Calculated properties

r²SCAN with semicore states run on amorphous In-Ga-Zn oxide (In:Ga:Zn = 3:2:1), In atom (bonded to 6 O at 2.12 to 2.64 Å), defect-free, quenched sample 8 (remark: such values missed their lab check, which had only other elements; a learned potential made the glass) finished: ¹¹⁵In NMR quadrupolar coupling parameter C_Q = 222 MHz
r²SCAN with semicore states run on amorphous In-Ga-O with In:Ga = 3:1, In atom (bonded to 7 O at 2.12 to 2.37 Å), quenched sample no. 5, free of defects (remark: such values missed their lab check, which had only other elements; a learned potential made the glass) finished: ¹¹⁵In NMR quadrupolar coupling parameter C_Q = 203 MHz
HSE06 on r²SCAN geometries run on amorphous In-Ga-O with In:Ga = 2:1, In atom (bonded to 5 O and 1 H; to 5 O without the defect; 2.28 Å from the defect) at interstitial H (charge -1; as H on metal; nearest metals In at 1.9 Å, In at 2.0 Å, In at 2.3 Å, Ga at 3.2 Å and In at 3.3 Å) (remark: such values missed their lab check, which had only other elements; a learned potential made the glass; usually not the lowest form at this charge) finished: ¹¹⁵In NMR quadrupolar coupling parameter C_Q = 357 MHz
LAK on r²SCAN geometries run on amorphous In-Zn-O with In:Zn = 2:1, In atom (neighbours O at 2.11, 2.20, 2.20 and 2.23 Å; H at 1.80 Å; nearest metal In at 3.14 Å; 1.8 Å from the defect) at an O vacancy holding one H (charge +1; as H on metal; the missing O was bonded to 3 In and 1 Zn; nearest metals In at 2.3 Å, In at 2.4 Å, In at 2.4 Å, Zn at 2.7 Å and In at 2.9 Å) (remark: such values missed their lab check, which had only other elements; a learned potential made the glass; the structure isn't a minimum in HSE06; includes a lasting rearrangement of the glass) finished: ¹¹⁵In NMR quadrupolar coupling parameter C_Q = -233 MHz, quadrupolar asymmetry = 0.30
r2SCAN run on amorphous In2O3, In atom (bonded to 5 O; 3.40 Å from the defect) at interstitial H (charge -1; as a hydroxyl; nearest metals In at 2.5 Å, In at 2.6 Å, In at 2.8 Å, In at 2.8 Å and In at 3.0 Å) (remark: such values missed their lab check, which had only other elements; a learned potential made the glass; it may ionize in a larger cell; metals trap two of the electrons, and in HSE06 such forms are almost never as stable as charge +1; includes a lasting rearrangement of the glass) finished: ¹¹⁵In NMR quadrupolar coupling parameter C_Q = 145 MHz, quadrupolar asymmetry = 0.26
r²SCAN with semicore states run on amorphous In-Ga-Zn oxide (In:Ga:Zn = 10:1:1), In atom (bonded to 5 O at 2.10 to 2.21 Å) (the higher in coupling of 2 such), defect-free, quenched sample 7 (remark: such values missed their lab check, which had only other elements; a learned potential made the glass) finished: ¹¹⁵In NMR quadrupolar coupling parameter C_Q = 303 MHz
LAK on r²SCAN geometries run on amorphous In-Zn-O with In:Zn = 5:1, In atom (bonded to 5 O at 2.10 to 2.15 Å), quenched sample no. 6, free of defects (remark: such values missed their lab check, which had only other elements; a learned potential made the glass) finished: ¹¹⁵In NMR quadrupolar coupling parameter C_Q = 213 MHz
HSE06 on r²SCAN geometries run on amorphous In-Ga oxide (In:Ga = 1:1), In atom (neighbours O at 2.00, 2.03, 2.06 and 2.09 Å; nearest metal Ga at 3.23 Å; 2.26 Å from the defect) at an O vacancy (charge +2; the missing O was bonded to 3 In and 1 Ga; nearest metals In at 2.3 Å, Ga at 2.4 Å, In at 2.6 Å, In at 2.8 Å and In at 3.8 Å) (remark: such values missed their lab check, which had only other elements; a learned potential made the glass) finished: ¹¹⁵In NMR quadrupolar coupling parameter C_Q = -258 MHz, quadrupolar asymmetry = 0.85
r2SCAN run on amorphous 2:1:3 indium-gallium-zinc oxide, In atom (bonded to 5 O; 2.97 Å from the defect) at an O vacancy (charge 0; the missing O was bonded to 2 In and 1 Zn; nearest metals In at 2.0 Å, Zn at 2.3 Å, In at 2.6 Å, Zn at 2.6 Å and In at 3.0 Å) (remark: such values missed their lab check, which had only other elements; a learned potential made the glass; it may ionize in a larger cell) finished: ¹¹⁵In NMR quadrupolar coupling parameter C_Q = -141 MHz, quadrupolar asymmetry = 0.82
LAK on r²SCAN geometries run on amorphous 4:1:1 indium-gallium-zinc oxide, In atom (bonded to 6 O at 2.08 to 2.62 Å), quenched sample no. 7, free of defects (remark: such values missed their lab check, which had only other elements; a learned potential made the glass) finished: ¹¹⁵In NMR quadrupolar coupling parameter C_Q = -250 MHz
LAK on r²SCAN geometries run on amorphous 2:3:1 indium-gallium-zinc oxide, In atom (neighbours O at 2.08, 2.12, 2.15 and 2.30 Å; H at 1.82 Å; nearest metal Ga at 3.18 Å; 1.82 Å from the defect) at an O vacancy holding two H (charge 0; as two H on metals; the missing O was bonded to 2 In and 2 Ga; nearest metals Ga at 2.2 Å, In at 2.3 Å, In at 2.4 Å, Ga at 2.5 Å and In at 3.4 Å) (remark: such values missed their lab check, which had only other elements; a learned potential made the glass) finished: ¹¹⁵In NMR quadrupolar coupling parameter C_Q = 134 MHz, quadrupolar asymmetry = 0.43